First-principles data

Crystal; System; Functional; Remark; Calculated band gap of the undoped host [eV]
hexagonal 2H-WS₂ (P63/mmc) with S sites 1.56% occupied by P (5.7×10²⁰ dopants/cm³); bulk layered structure, periodically repeated neutral impurities, r2SCAN+rVV10 lattice of the pure host, spin-orbit coupling not included; TASK on r2SCAN+rVV10 geometries; not checked against measurements; 1.374
4H-SiC (space group P6₃mc) in which As replaces 6.25% of the C atoms (3.0×10²¹ cm⁻³); periodic neutral impurity centers of 3m symmetry, hexagonal site with a first shell of 4 Si, pristine r2SCAN lattice vectors, non-SOC calculation; r²SCAN; not checked against measurements; 2.605
Si₃Ge (P-4m2) with a substitutional C concentration of 7.5×10²⁰/cm³ (2.08% of Si lattice sites); ordered alloy, periodic array of neutral dopants, site beside 4 Si, at the undoped r2SCAN lattice, site symmetry -42m, no spin-orbit coupling; HSE06 on r2SCAN geometries; not checked against measurements; 0.907
Si3Ge (P-4m2) with Ga on 6.25% of the Ge sites (7.5×10²⁰ cm⁻³); ordered alloy, periodic array of neutral dopants, at the undoped r2SCAN lattice, no spin-orbit coupling; LAK on r2SCAN geometries; not checked against measurements; 0.929